First-principles data

## copper(I) perrhenate (space group I41cd)
r²SCAN results
V/N: 14.9 Å³ per atom

## C7H11ClCuN2O (space group P-1)
r2SCAN+rVV10 results
n(C 2p) per atom summed over filled states: 2.8
DOS-weighted average of E − E_VBM over occupied C 2p states: -5.23 eV
n(O 2p) per atom summed over filled states: 4.9
DOS-weighted average of E − E_VBM over occupied O 2p states: -3.60 eV
n(Cl 3p) per atom summed over filled states: 5.6
DOS-weighted average of E − E_VBM over occupied Cl 3p states: -1.70 eV

## CuBe2GaTe4 (space group I-42m)
r2SCAN+rVV10 results
electron mass m* in the basal (ab) plane: 0.41 m_0
c-axis electron effective mass: 0.30 m_0

## BaCdS2 (space group Pnma)
r2SCAN + SOC results
spin-orbit-induced spin splitting in the valence band: 0.00 meV
spin-splitting parameter α of the valence band: 0.00 eV Å
conduction-electron spin splitting: 0.00 meV
spin-splitting coefficient α for conduction electrons: 0.00 eV Å

## K2La2PaS6 (space group C2/m)
r2SCAN+rVV10 results
principal EFG component Vzz at the K site: -1.16 ×10²¹ V/m²
EFG asymmetry parameter η at the K site: 0.12
magnitude of e²qQ/h at the K site: 1.68 MHz
highest zero-field quadrupole resonance frequency of the K nuclei: 0.844 MHz
principal EFG component Vzz at the La site: 8.00 ×10²¹ V/m²
EFG asymmetry parameter η at the La site: 0.04

## ZnIn2TeS3 (space group P1)
r2SCAN+rVV10 results
energy separation between the two highest valence bands: 0.29 eV

## K6TlF12 (space group R-3)
r²SCAN results
n(K 3p) per atom summed over filled states: 6.0
DOS-weighted average of E − E_VBM over occupied K 3p states: -9.72 eV
n(Tl 6s) per atom summed over filled states: 0.6
DOS-weighted average of E − E_VBM over occupied Tl 6s states: -4.02 eV
n(Tl 6p) per atom summed over filled states: 0.5
DOS-weighted average of E − E_VBM over occupied Tl 6p states: -1.92 eV

## V2Ru5P (space group Pbam)
r²SCAN results
resistivity–mean free path product along the worst axis: 30.7 ×10⁻¹⁶ Ω m²

## KNaHgSe2 (space group P2/c)
HSE results
computed smallest valence-to-conduction band separation at the same k-point: 2.80 eV
computed energy gap including spin-orbit interaction: 2.60 eV
computed Eg^dir (with SOC): 2.77 eV

## CuScTe2 (space group P2/m)
HSE results
computed bandgap energy: 0.44 eV

## Sr2Ca2Sb2S (space group I4/mmm)
r2SCAN+rVV10 results
E_above_hull: 22 meV/atom
cohesive energy of the solid: 4.01 eV/atom
density: 3.87 g cm⁻³
spin-orbit-corrected formation energy per atom: -1.581 eV/atom

## HfNbC (space group Pmn21)
r²SCAN results
DOS at the Fermi level: 0.35 per eV per atom

## CaZr2F11 (space group Ibam)
r²SCAN results
log-log slope of magnetic moment versus volume: 0.04
bulk modulus under hydrostatic loading: 57.5 GPa

## CaSc2Ni2 (space group P4/mbm)
r²SCAN results
V/N: 19.3 Å³ per atom

## CsEuAt3 (space group Cmcm), 151Eu Mössbauer spectrum
r2SCAN+rVV10 results
chemical isomer shift of europium with respect to EuF3: -13.5 mm/s
Eu quadrupole coupling constant: 2.19 mm/s
principal EFG component Vzz at the Eu site: 1.74 ×10²¹ V/m²
EFG asymmetry parameter η at the Eu site: 0.30

## K4YPu3O12 (space group P-1)
r2SCAN+U results
first-neighbor distance r(Pu–O): 1.98 angstrom
first-neighbor distance r(Y–O): 2.25 angstrom
first-neighbor distance r(K–O): 2.98 angstrom